Calculated properties

At the HSE06 level, the zirconium aluminum nitride Zr$_{3}$AlN (Cmcm) (+3% uniaxial deformation along [010], cell otherwise fixed) shows a density of states N(E) averaged over approximately E$_{F}$ ± 0.2 eV of 0.399 states/eV per atom.

At the r2SCAN+rVV10+SOC level, NbReS$_{3}$Se (P3m1) shows a density of states N(E) averaged over approximately E$_{F}$ ± 0.2 eV of 0.544 states/eV per atom, a maximum local spin moment of 0.802 μB and a largest absolute orbital contribution to an atom's magnetic moment of 0.287 μB.

According to r2SCAN+rVV10, In$_{2}$Ga$_{3}$As$_{2}$Bi$_{3}$ (Imm2) (+1.5% (001) biaxial strain) has a density of states N(E) averaged over approximately E$_{F}$ ± 0.2 eV of 0.069 states/eV per atom.

According to r2SCAN, Co$_{5}$Al$_{4}$ intermetallic (I4/mmm) (-1.5% (001) biaxial strain) has a density of states N(E) averaged over approximately E$_{F}$ ± 0.2 eV of 0.703 states/eV per atom, a spin polarization ratio near the Fermi energy of -38.45 % and a maximum local spin moment of 1.263 μB.

At the vdW-DF-cx level, orthorhombic TiPd martensite (-3.6% strain applied along the [100] axis) shows a density of states N(E) averaged over approximately E$_{F}$ ± 0.2 eV of 1.205 states/eV per atom and a mean magnitude of the group velocity on the Fermi surface of 2.783 10⁵ m/s.

According to r2SCAN, Hf$_{2}$CoCu$_{3}$Al$_{2}$ intermetallic (P3m1) (+1.6% strain applied along the [11$\bar{2}$0] axis) has a density of states N(E) averaged over approximately E$_{F}$ ± 0.2 eV of 0.487 states/eV per atom, an E(ε) − E(0) of 2.545 meV atom⁻¹ and a tension-positive uniaxial stress of 3.377 GPa.

According to PBEsol, the strontium niobium fluoride SrNbF$_{6}$ (Fm$\bar{3}$m) (-2.4% strain applied along the [110] axis) has a density of states N(E) averaged over approximately E$_{F}$ ± 0.2 eV of 1.734 states/eV per atom, an E(ε) − E(0) of 1.137 meV atom⁻¹ and a tension-positive uniaxial stress of -0.491 GPa.

According to PBEsol, the hafnium indium carbide Hf$_{2}$In$_{2}$C (R$\bar{3}$m) (+3% equibiaxial strain in (0001), other strain components zero) has a density of states N(E) averaged over approximately E$_{F}$ ± 0.2 eV of 0.377 states/eV per atom, an E(ε) − E(0) of 27.48 meV atom⁻¹ and an average in-plane normal stress (+ tensile, − compressive) of 7.238 GPa.

According to GAM, NiO$_{2}$ (nickel dioxide) (Fm$\bar{3}$m) has a density of states N(E) averaged over approximately E$_{F}$ ± 0.2 eV of 0.886 states/eV per atom and a mean magnitude of the group velocity on the Fermi surface of 2.279 10⁵ m/s.

At the r2SCAN level, Cu$_{4}$Al intermetallic (I4/m) shows a density of states N(E) averaged over approximately E$_{F}$ ± 0.2 eV of 0.280 states/eV per atom.

According to PBEsol, Y$_{3}$Ni intermetallic (Cmcm) has a density of states N(E) averaged over approximately E$_{F}$ ± 0.2 eV of 1.427 states/eV per atom.

According to mBEEF, the barium platinum fluoride Ba$_{2}$PtF$_{6}$ (I4/mmm) (remark: doubtful: a missing or small moment may come from starting with too little spin, or none) has a density of states N(E) averaged over approximately E$_{F}$ ± 0.2 eV of 0.118 states/eV per atom.

At the r2SCAN level, the yttrium cadmium silicide Y$_{2}$Cd$_{3}$Si$_{2}$ (C2/m) shows a density of states N(E) averaged over approximately E$_{F}$ ± 0.2 eV of 0.433 states/eV per atom, an isotropic shear modulus μ (Hill approximation) of 40.20 GPa, a Young's modulus E in the Hill approximation of 102.4 GPa, a ν (Hill average) of 0.274, a speed of sound (longitudinal, polycrystalline) of 4.522 km/s and an isotropic aggregate V$_{S}$ of 2.523 km/s.

According to HSE06, the titanium nickel arsenide Ti$_{6}$NiAs$_{2}$ (P$\bar{6}$2m) has a density of states N(E) averaged over approximately E$_{F}$ ± 0.2 eV of 0.551 states/eV per atom.

At the r2SCAN level, the yttrium rhodium telluride Y$_{4}$RhTe$_{3}$ (Cmmm) shows a density of states N(E) averaged over approximately E$_{F}$ ± 0.2 eV of 0.669 states/eV per atom.

According to PBEsol, Hg$_{2}$PoTe (P4/mmm) (+3% strain applied along the [110] axis) has a density of states N(E) averaged over approximately E$_{F}$ ± 0.2 eV of 0.580 states/eV per atom, a mean magnitude of the group velocity on the Fermi surface of 8.138 10⁵ m/s and a tension-positive uniaxial stress of 2.238 GPa.

According to HSEsol+SOC, the strontium zirconium tantalum oxide Sr$_{2}$ZrTaO$_{6}$ (Fm$\bar{3}$m) has a density of states N(E) averaged over approximately E$_{F}$ ± 0.2 eV of 0.168 states/eV per atom.

At the HSEsol level, HfAu5 (Cmmm) shows a density of states N(E) averaged over approximately E$_{F}$ ± 0.2 eV of 0.361 states/eV per atom.

At the HSE06 level, La5CoSn (P4/mmm) (-2.4% biaxial strain in the (001) plane) shows a density of states N(E) averaged over approximately E$_{F}$ ± 0.2 eV of 0.774 states/eV per atom.

At the r2SCAN+SOC level, MnSe (manganese(II) selenide) (P6$_{3}$/mmc) (remark: not the ground state) shows a density of states N(E) averaged over approximately E$_{F}$ ± 0.2 eV of 0.498 states/eV per atom, a maximum local spin moment of 4.124 μB and a largest absolute orbital contribution to an atom's magnetic moment of 0.009 μB.

According to r2SCAN, AuSbSn (R-3m) (on the lattice of CuSbSn) has a density of states N(E) averaged over approximately E$_{F}$ ± 0.2 eV of 0.242 states/eV per atom.

According to PBEsol, La$_{3}$ZrIr$_{2}$Rh$_{2}$ intermetallic (P4mm) (lattice fixed to that of Y$_{3}$ZrIr$_{2}$Rh$_{2}$) has a density of states N(E) averaged over approximately E$_{F}$ ± 0.2 eV of 0.556 states/eV per atom.

According to LDA, C15 LaOs$_{2}$ (Fd$\bar{3}$m) has a density of states N(E) averaged over approximately E$_{F}$ ± 0.2 eV of 1.275 states/eV per atom, an elastic constant C$_{11}$ of 200.7 GPa, an elastic constant C$_{12}$ of 213.8 GPa and an elastic constant C$_{44}$ of 9.23 GPa.

At the HSE06 level, Ir2PbB2 (I4/mmm) (remark: doubtful) shows a density of states N(E) averaged over approximately E$_{F}$ ± 0.2 eV of 0.381 states/eV per atom.